Task: estimate the EAM (force field) result for Al2Co2Ti [#160] (uniaxial strain ε = -2% along [0001]) (remark: doubtful: it relaxed to a cell whose proportions differ from the given one's by over 8%).
Answer: strain energy per atom 2.804 meV atom⁻¹ and uniaxial stress (tension positive) -3.073 GPa

Task: estimate the CHGNet 0.3.0 (machine-learned potential) result for hcp Ru (+1.6% isotropic strain within the (0001) plane).
Answer: strain energy per atom 7.642 meV atom⁻¹ and avg. in-plane stress (+ = tension) 5.285 GPa

Task: estimate the SevenNet-0 (machine-learned potential) result for YRbO2 [#166] (under +3.38% shear between [11-20] and [1-100]).
Answer: strain energy per atom 3.433 meV atom⁻¹ and stress in shear 1.849 GPa

Task: estimate the r2SCAN result for HfRuRhIn [P-43m] (+3% biaxial strain in the (111) plane, other dimensions held).
Answer: strain energy per atom 39.19 meV atom⁻¹ and avg. in-plane stress (+ = tension) 12.01 GPa

Q: What does r2SCAN give for Ta5Mn4Ir [P4/mmm] (+2.4% uniaxial strain along [110], other dimensions held)?
A: The strain energy per atom is 9.158 meV atom⁻¹ and the uniaxial stress (tension positive) is 8.325 GPa.

Q: What does r2SCAN give for ordered In0.5Al0.5P [#115] (uniaxial strain ε = +3% along [001])?
A: The strain energy per atom is 4.905 meV atom⁻¹ and the uniaxial stress (tension positive) is 2.372 GPa.

Q: What does PBEsol give for a freestanding sheet of GeSb2Te4 (uniaxial strain ε_xx = +1%, x ∥ shortest lattice vector)?
A: The strain energy per atom is 0.476 meV atom⁻¹ and the uniaxial stress (tension positive) is 0.866 N/m.

Task: estimate the r2SCAN result for AgLaSrSe3 [#12] (+1.5% isotropic strain within the (010) plane).
Answer: strain energy per atom 3.190 meV atom⁻¹ and avg. in-plane stress (+ = tension) 1.242 GPa

Q: What does PET-OMat-S (machine-learned potential) give for Cu2LuSi [#63] (+1% isotropic strain within the (100) plane)?
A: The strain energy per atom is 1.480 meV atom⁻¹ and the avg. in-plane stress (+ = tension) is 1.489 GPa.

Q: What does r2SCAN+D3(BJ) give for InSb3S2Te4 [#6] (-1% isotropic strain within the (001) plane)?
A: The strain energy per atom is 1.435 meV atom⁻¹ and the avg. in-plane stress (+ = tension) is -0.764 GPa.

Q: What does rev-vdW-DF2 give for ordered Ga0.625Al0.375Te0.125Se0.875 [#156] (-2.25% biaxial (0001) strain at constant perpendicular cell length)?
A: The strain energy per atom is 9.881 meV atom⁻¹ and the avg. in-plane stress (+ = tension) is -2.761 GPa.

Q: What does r2SCAN+D3(BJ) give for Sn3Zr2Se10 [#12] (uniaxial strain ε = -1.6% along [010])?
A: The strain energy per atom is 2.379 meV atom⁻¹ and the uniaxial stress (tension positive) is -1.813 GPa.

Q: What does PBEsol give for BaSrTi2O6 [P4/mmm] (+0.8% biaxial strain in the (001) plane)?
A: The strain energy per atom is 1.600 meV atom⁻¹ and the avg. in-plane stress (+ = tension) is 2.855 GPa.

Task: estimate the PET-OMat-S (machine-learned potential) result for ordered LaP0.2Sb0.8 [#139] (+2.4% isotropic strain within the (001) plane).
Answer: strain energy per atom 15.17 meV atom⁻¹ and avg. in-plane stress (+ = tension) 2.820 GPa

Task: estimate the PET-OMat-S (machine-learned potential) result for β-Cu2As2O7 (uniaxial strain ε = -1.6% along [001]).
Answer: strain energy per atom 0.519 meV atom⁻¹ and uniaxial stress (tension positive) -0.736 GPa

Q: What does Stillinger-Weber (force field) give for Cd6S2SeTe3 [#8] (-1% isotropic strain within the (001) plane)?
A: The strain energy per atom is 1.591 meV atom⁻¹ and the avg. in-plane stress (+ = tension) is -0.864 GPa.

Q: What does r2SCAN give for AlAsSSe3 [#1] (under uniaxial strain of +1.6% in the [010] direction, other dimensions fixed)?
A: The strain energy per atom is 0.699 meV atom⁻¹ and the uniaxial stress (tension positive) is 0.514 GPa.

Q: What does LDA give for LiO2Br [#138] (+1.2% isotropic strain within the (001) plane) (remark: doubtful: it relaxed to a cell whose proportions differ from the given one's by over 8%)?
A: The strain energy per atom is 0.791 meV atom⁻¹ and the avg. in-plane stress (+ = tension) is 0.852 GPa.

Task: estimate the r2SCAN result for ordered Hg0.4Zn0.6S [#160] (uniaxial strain ε = -2% along [1-100]).
Answer: strain energy per atom 1.774 meV atom⁻¹ and uniaxial stress (tension positive) -1.210 GPa

Task: estimate the r2SCAN result for AgBaN [#15] (uniaxial strain ε = -1.2% along [010]).
Answer: strain energy per atom 0.646 meV atom⁻¹ and uniaxial stress (tension positive) -0.694 GPa

Q: What does PBEsol give for CaSeO3 [#14] (+1.5% isotropic strain within the (010) plane)?
A: The strain energy per atom is 1.790 meV atom⁻¹ and the avg. in-plane stress (+ = tension) is 1.612 GPa.

Task: estimate the PBEsol result for ordered Si0.5Ge0.3Sn0.2 [#8] (under uniaxial strain of +1.5% in the [001] direction, other dimensions fixed).
Answer: strain energy per atom 2.304 meV atom⁻¹ and uniaxial stress (tension positive) 2.191 GPa

Task: estimate the PBEsol result for PbMgSSe [#187] (+1.6% isotropic strain within the (0001) plane).
Answer: strain energy per atom 3.722 meV atom⁻¹ and avg. in-plane stress (+ = tension) 1.634 GPa

Q: What does r2SCAN give for a freestanding sheet of CoFePI (in-plane ε_xx = ε_yy = +3%) (remark: doubtful)?
A: The strain energy per atom is 19.04 meV atom⁻¹ and the mean normal membrane stress (tension positive) is 2.774 N/m.

Q: What does r2SCAN give for ordered Ga1.5Al1.5P2N [#156] (-2.4% isotropic strain within the (11-20) plane)?
A: The strain energy per atom is 14.81 meV atom⁻¹ and the avg. in-plane stress (+ = tension) is -6.003 GPa.

Q: What does PBEsol give for scheelite-type VLuO4 [#88] (+0.8% isotropic strain within the (001) plane)?
A: The strain energy per atom is 1.181 meV atom⁻¹ and the avg. in-plane stress (+ = tension) is 2.339 GPa.

Task: estimate the r2SCAN+D3(BJ) result for Te2Se [#160] (+2.4% isotropic strain within the (0001) plane).
Answer: strain energy per atom 8.000 meV atom⁻¹ and avg. in-plane stress (+ = tension) 1.687 GPa

Task: estimate the r2SCAN result for Sn4Ge5Si5 [#160] (-2% isotropic strain within the (0001) plane).
Answer: strain energy per atom 10.40 meV atom⁻¹ and avg. in-plane stress (+ = tension) -3.345 GPa

Q: What does r2SCAN give for Ba2PtCuSb2 [P-6m2] (+3% biaxial strain in the (0001) plane, other dimensions held) (remark: doubtful)?
A: The strain energy per atom is 25.59 meV atom⁻¹.

Task: estimate the PET-OMat-S (machine-learned potential) result for Al3FeSc4 [#123] (+1.6% isotropic strain within the (001) plane).
Answer: strain energy per atom 2.584 meV atom⁻¹ and avg. in-plane stress (+ = tension) 1.310 GPa

Q: What does MACE-MPA-0 (machine-learned potential) give for InZn3Ca [#107] (+1% isotropic strain within the (100) plane)?
A: The strain energy per atom is 1.018 meV atom⁻¹ and the avg. in-plane stress (+ = tension) is 0.752 GPa.

Task: estimate the r2SCAN result for Al3B4P5As2 [Imm2] (-0.75% biaxial strain in the (010) plane).
Answer: strain energy per atom 1.529 meV atom⁻¹ and avg. in-plane stress (+ = tension) -1.947 GPa